First-principles data

At the r²SCAN ΔSCF on r²SCAN+rVV10 geometries level, a surface Al atom (bonded to 3 N, and to Cl of the adsorbate; level with the adsorbate-free surface's top heavy atom; Al-N 1.78 to 1.90 Å, Al-adsorbate Cl 2.29 Å; one of 2 alike) beside intact adsorbed TaCl5 on bare AlN(10-10) (coverage 1.08 per nm²) (remark: its lab check passed, but had no case like this; partly dissociated, with a bond stretched by over 18%; at best metastable, as a reacted form is lower) shows a XPS chemical shift of Al 2p3/2 from the substrate component of 0.36 eV, an initial-state part of BE(Al 2p3/2) − BE(substrate Al 2p3/2) of 0.28 eV and an Al 2p3/2 final-state shift vs. the substrate line of 0.08 eV. According to PBEsol ΔSCF on r²SCAN+rVV10 geometries, an Al atom (in a molecule with no bond to the surface; bonded to O and 2 C) of intact adsorbed AlMe2(OiPr) on Ru(0001), with a full layer of H in fcc hollows (coverage 0.99 per nm²) (remark: not checked against measurements; at best metastable, as a reacted form is lower; a charge-transfer final state, so the main line may lie higher) has a core-level Al 2p3/2 binding-energy shift (relative to Al bonded to O and 2 C in gaseous AlMe2(OiPr), after adding the adsorbate-free surface's work function) of -1.55 eV. According to PBEsol ΔSCF on r²SCAN+rVV10 geometries, a surface Al atom (bonded to 3 O, and to Cl of the adsorbate; 0.3 Å above the adsorbate-free surface's top heavy atom; one of 3 alike) beside intact adsorbed NbCl5 on clean α-Al₂O₃(0001) (coverage 0.73 × 10¹⁴ cm⁻²) (remark: its lab check passed, but had no case like this; at best metastable, as a reacted form is lower) has a XPS chemical shift of Al 2p3/2 from the substrate component of 0.24 eV.